Simulation summary

Ag14ZnAl (Amm2) by DFT (r2SCAN) => silver 4d density of states at the Fermi energy per eV per silver atom 0.048, zinc 3d density of states at the Fermi energy per eV per zinc atom 0.007, aluminum 3p density of states at the Fermi energy per eV per aluminum atom 0.65
Mg4In3Ga2 (C2/m) by DFT (r2SCAN) => indium 5s density of states at the Fermi energy per eV per indium atom 0.092, indium 5p density of states at the Fermi energy per eV per indium atom 0.36, gallium 4s density of states at the Fermi energy per eV per gallium atom 0.080, gallium 4p density of states at the Fermi energy per eV per gallium atom 0.33
ZrCuIn (P-62m) by DFT (r2SCAN) => zirconium 4d density of states at the Fermi energy per eV per zirconium atom 0.78, copper 3d density of states at the Fermi energy per eV per copper atom 0.11, indium 5s density of states at the Fermi energy per eV per indium atom 0.010, indium 5p density of states at the Fermi energy per eV per indium atom 0.15
La₄Sb₂AsN₂ (#12) by r2SCAN+rVV10 => lanthanum 5d density of states at the Fermi energy per eV per lanthanum atom 0.097, lanthanum 4f density of states at the Fermi energy per eV per lanthanum atom 0.059, antimony 5s density of states at the Fermi energy per eV per antimony atom 0.007, antimony 5p density of states at the Fermi energy per eV per antimony atom 0.75, arsenic 4s density of states at the Fermi energy per eV per arsenic atom 0.001, arsenic 4p density of states at the Fermi energy per eV per arsenic atom 0.42
Hf₆WBi₂ intermetallic (#189) by DFT (r2SCAN) => hafnium 5d density of states at the Fermi energy per eV per hafnium atom 0.67, tungsten 5d density of states at the Fermi energy per eV per tungsten atom 0.51, bismuth 6s density of states at the Fermi energy per eV per bismuth atom 0.004, bismuth 6p density of states at the Fermi energy per eV per bismuth atom 0.074
La₃Cu₄Ga₇ intermetallic (#12) by DFT (r2SCAN) => lanthanum 5d density of states at the Fermi energy per eV per lanthanum atom 0.75, lanthanum 4f density of states at the Fermi energy per eV per lanthanum atom 0.084, copper 3d density of states at the Fermi energy per eV per copper atom 0.12, gallium 4s density of states at the Fermi energy per eV per gallium atom 0.040, gallium 4p density of states at the Fermi energy per eV per gallium atom 0.39
Mn2CrGa (P4/mmm) by DFT (r2SCAN) => manganese 3d density of states at the Fermi energy per eV per manganese atom 0.34, chromium 3d density of states at the Fermi energy per eV per chromium atom 0.78, gallium 4s density of states at the Fermi energy per eV per gallium atom 0.097, gallium 4p density of states at the Fermi energy per eV per gallium atom 0.24
PdAg₂Au₃ intermetallic (#11) by DFT (r2SCAN) => palladium 4d density of states at the Fermi energy per eV per palladium atom 0.30, silver 4d density of states at the Fermi energy per eV per silver atom 0.049, gold 5d density of states at the Fermi energy per eV per gold atom 0.080
strontium lanthanum boride SrLaB₁₂ (#123) by DFT (r2SCAN) => strontium 4d density of states at the Fermi energy per eV per strontium atom 0.10, lanthanum 5d density of states at the Fermi energy per eV per lanthanum atom 0.32, lanthanum 4f density of states at the Fermi energy per eV per lanthanum atom 0.097, boron 2p density of states at the Fermi energy per eV per boron atom 0.043
VMn₅Ga₂ intermetallic (#139) by DFT (r2SCAN) => vanadium 3d density of states at the Fermi energy per eV per vanadium atom 0.42, manganese 3d density of states at the Fermi energy per eV per manganese atom 0.48, gallium 4s density of states at the Fermi energy per eV per gallium atom 0.053, gallium 4p density of states at the Fermi energy per eV per gallium atom 0.22
CrFe₃Pd₁₂ intermetallic (#123) by DFT (r2SCAN) => chromium 3d density of states at the Fermi energy per eV per chromium atom 1.21, iron 3d density of states at the Fermi energy per eV per iron atom 0.44, palladium 4d density of states at the Fermi energy per eV per palladium atom 0.55
lanthanum zirconium tantalum nitride LaZrTaN₃ (#11) by DFT (r2SCAN) => lanthanum 5d density of states at the Fermi energy per eV per lanthanum atom 0.20, lanthanum 4f density of states at the Fermi energy per eV per lanthanum atom 0.086, zirconium 4d density of states at the Fermi energy per eV per zirconium atom 0.36, tantalum 5d density of states at the Fermi energy per eV per tantalum atom 0.67, nitrogen 2p density of states at the Fermi energy per eV per nitrogen atom 0.11
Pd₃Sn intermetallic (#59) by DFT (r2SCAN) => palladium 4d density of states at the Fermi energy per eV per palladium atom 0.27, tin 5s density of states at the Fermi energy per eV per tin atom 0.072, tin 5p density of states at the Fermi energy per eV per tin atom 0.39
La₂Rh₃PtSn₄ intermetallic (#115) by DFT (r2SCAN) => lanthanum 5d density of states at the Fermi energy per eV per lanthanum atom 0.82, lanthanum 4f density of states at the Fermi energy per eV per lanthanum atom 0.093, rhodium 4d density of states at the Fermi energy per eV per rhodium atom 0.77, platinum 5d density of states at the Fermi energy per eV per platinum atom 0.59, tin 5s density of states at the Fermi energy per eV per tin atom 0.050, tin 5p density of states at the Fermi energy per eV per tin atom 0.47
V6GaAl2 (P-1) by DFT (r2SCAN) => vanadium 3d density of states at the Fermi energy per eV per vanadium atom 1.02, gallium 4s density of states at the Fermi energy per eV per gallium atom 0.025, gallium 4p density of states at the Fermi energy per eV per gallium atom 0.14, aluminum 3p density of states at the Fermi energy per eV per aluminum atom 0.12
Sr₆IrAu intermetallic (#12) by r2SCAN+rVV10 => strontium 4d density of states at the Fermi energy per eV per strontium atom 0.57, iridium 5d density of states at the Fermi energy per eV per iridium atom 0.15, gold 5d density of states at the Fermi energy per eV per gold atom 0.022